First-principles data

strontium zinc silicide SrZnSi (space group P6₃/mmc), r2SCAN lattice parameters and atomic positions; r²SCAN + Boltzmann transport with a constant mean free path (remark: not checked against measurements); transverse orbital magnetoresistance Δρ/ρ at Bλ = 100 T nm (averaged over three axes) 1.6 %; transverse orbital magnetoresistance Δρ/ρ at Bλ = 1000 T nm (averaged over three axes) 77 %; three-axis-averaged longitudinal orbital magnetoresistance at Bλ = 100 T·nm 0.061 %; three-axis-averaged longitudinal orbital magnetoresistance at Bλ = 1000 T·nm 1.6 %
FeB-type TiSi (space group Pnma), r2SCAN structure, axes b < c < a; HSE06 + Boltzmann transport with a constant mean free path (remark: not checked against measurements); transverse orbital magnetoresistance Δρ/ρ at Bλ = 100 T nm (averaged over three axes) 5.1 %; transverse orbital magnetoresistance Δρ/ρ at Bλ = 1000 T nm (averaged over three axes) 150 %; three-axis-averaged longitudinal orbital magnetoresistance at Bλ = 100 T·nm 2.2 %; three-axis-averaged longitudinal orbital magnetoresistance at Bλ = 1000 T·nm 39 %
hafnium molybdenum phosphide HfMoP (space group P6̄2m), r2SCAN lattice parameters and atomic positions; HSE06 + Boltzmann transport with a constant mean free path (remark: not checked against measurements); transverse orbital magnetoresistance Δρ/ρ at Bλ = 100 T nm (averaged over three axes) 2.7 %; transverse orbital magnetoresistance Δρ/ρ at Bλ = 1000 T nm (averaged over three axes) 71 %; three-axis-averaged longitudinal orbital magnetoresistance at Bλ = 100 T·nm 1.8 %; three-axis-averaged longitudinal orbital magnetoresistance at Bλ = 1000 T·nm 37 %
LiSr2Ge3 (space group Fddd), r2SCAN structure, axes a < b < c; r²SCAN + SOC + Boltzmann transport with a constant mean free path (remark: not checked against measurements; its Fermi surface is small, so slight doping could change this greatly); transverse orbital magnetoresistance Δρ/ρ at Bλ = 100 T nm (averaged over three axes) 3.3 %; transverse orbital magnetoresistance Δρ/ρ at Bλ = 1000 T nm (averaged over three axes) 130 %; three-axis-averaged longitudinal orbital magnetoresistance at Bλ = 100 T·nm 1.2 %; three-axis-averaged longitudinal orbital magnetoresistance at Bλ = 1000 T·nm 15 %
lutetium copper silicide LuCu₂Si₂ (space group I4/mmm), r2SCAN lattice parameters and atomic positions; HSE06 + Boltzmann transport with a constant mean free path (remark: not checked against measurements); transverse orbital magnetoresistance Δρ/ρ at Bλ = 100 T nm (averaged over three axes) 0.42 %; transverse orbital magnetoresistance Δρ/ρ at Bλ = 1000 T nm (averaged over three axes) 18 %; three-axis-averaged longitudinal orbital magnetoresistance at Bλ = 100 T·nm 0.17 %; three-axis-averaged longitudinal orbital magnetoresistance at Bλ = 1000 T·nm 9.0 %
lutetium palladium germanide LuPd₂Ge (space group Pnma), DFT structure at the r2SCAN level, a axis longest and c shortest; HSE06 + Boltzmann transport with a constant mean free path (remark: not checked against measurements); transverse orbital magnetoresistance Δρ/ρ at Bλ = 100 T nm (averaged over three axes) 2.6 %; transverse orbital magnetoresistance Δρ/ρ at Bλ = 1000 T nm (averaged over three axes) 73 %; three-axis-averaged longitudinal orbital magnetoresistance at Bλ = 100 T·nm 1.3 %; three-axis-averaged longitudinal orbital magnetoresistance at Bλ = 1000 T·nm 22 %
Zr-Pt-Al compound ZrPtAl (space group P6̄2m), r2SCAN lattice parameters and atomic positions; LAK + Boltzmann transport with a constant mean free path (remark: not checked against measurements); transverse orbital magnetoresistance Δρ/ρ at Bλ = 100 T nm (averaged over three axes) 1.0 %; transverse orbital magnetoresistance Δρ/ρ at Bλ = 1000 T nm (averaged over three axes) 30 %; three-axis-averaged longitudinal orbital magnetoresistance at Bλ = 100 T·nm 0.39 %; three-axis-averaged longitudinal orbital magnetoresistance at Bλ = 1000 T·nm 11 %
barium rhodium germanide BaRhGe₃ (space group I4mm), r2SCAN lattice parameters and atomic positions; PBEsol + Boltzmann transport with a constant mean free path (remark: not checked against measurements); transverse orbital magnetoresistance Δρ/ρ at Bλ = 100 T nm (averaged over three axes) 1.1 %; transverse orbital magnetoresistance Δρ/ρ at Bλ = 1000 T nm (averaged over three axes) 29 %; three-axis-averaged longitudinal orbital magnetoresistance at Bλ = 100 T·nm 0.46 %; three-axis-averaged longitudinal orbital magnetoresistance at Bλ = 1000 T·nm 12 %